Q: What does TASK give for an interstitial C defect in the near-interface region of a SiO2/4H-SiC(11-20) stack (1.3 Å into the amorphous SiO2 from interface 2, bonded to 1 C + 1 H + 1 O + 1 Si at charge +2, bonded to 1 O + 2 Si at charge -2) (remark: one site in one model; one charge is only metastable; includes a wider rearrangement of the stack; the same calculation in HSE06 missed its lab check)?
A: The thermodynamic charge-state transition energy (-1/-2) measured from the valence band top of 4H-SiC is 3.52 eV.